First-principles data

CuAu-type NiPt / PBE / density of states within about 0.2 eV of the Fermi level 1.975 states/eV per atom
MoWNb(010) surface in Fmm2, 9.1 Å slab / PBE / density of states within about 0.2 eV of the Fermi level 0.858 states/eV per atom
Al2LaCeSi2 in Imm2 / PBEsol / density of states within about 0.2 eV of the Fermi level 1.353 states/eV per atom / spin polarisation near the Fermi level 77.28 % / largest spin moment on one atom 0.768 μB
Al3Cu(111) surface in Pm-3m, 11.2 Å slab / PBE / density of states within about 0.2 eV of the Fermi level 0.380 states/eV per atom
2H-TaS2, 2D sheet, 1L nanosheet / vdW-DF-cx / density of states within about 0.2 eV of the Fermi level 0.757 states/eV per atom
GaCa(100) surface in Cmcm, 3.9 Å slab / PBEsol / density of states within about 0.2 eV of the Fermi level 0.505 states/eV per atom
Zr, thin (0001)-oriented layer, t ≈ 13 Å, outermost Zr atoms replaced with Ti / PBE / density of states within about 0.2 eV of the Fermi level 1.321 states/eV per atom / spin polarisation near the Fermi level 5.42 % / largest spin moment on one atom 0.591 μB
white tin (Sn), (100) face, 11.9 Å slab / PBE / density of states within about 0.2 eV of the Fermi level 0.511 states/eV per atom
6R-TaSe2 / PBE / density of states within about 0.2 eV of the Fermi level 0.595 states/eV per atom
TaNbCN in P3m1, (11-20) surface, 7.5 Å film / PBE / density of states within about 0.2 eV of the Fermi level 0.678 states/eV per atom
TaZrS2Se2 in Pm, 2D sheet, 1L nanosheet / r2SCAN+D3(BJ) (remark: doubtful) / density of states within about 0.2 eV of the Fermi level 0.402 states/eV per atom
AuSrSi3 in I4mm / r2SCAN+D3(BJ) / density of states within about 0.2 eV of the Fermi level 0.228 states/eV per atom
GaGdMg(10-10) surface in P-62m, 6.3 Å slab / r²SCAN (remark: doubtful) / density of states within about 0.2 eV of the Fermi level 0.502 states/eV per atom / spin polarisation near the Fermi level -5.06 %
FeNi(11-20) surface in R-3m, 7.4 Å slab / PBE / density of states within about 0.2 eV of the Fermi level 1.048 states/eV per atom / spin polarisation near the Fermi level -62.17 % / largest spin moment on one atom 3.047 μB
NiPtZr2 in Amm2 / vdW-DF-cx / density of states within about 0.2 eV of the Fermi level 0.604 states/eV per atom / mean Fermi velocity 3.490 10⁵ m/s
TaSiC2 in R3m / PBEsol / density of states within about 0.2 eV of the Fermi level 0.387 states/eV per atom / mean Fermi velocity 3.709 10⁵ m/s / shear modulus (Hill average) 91.83 GPa / Young's modulus (Hill average) 240.4 GPa / elastic constant C11 399.9 GPa / elastic constant C12 124.4 GPa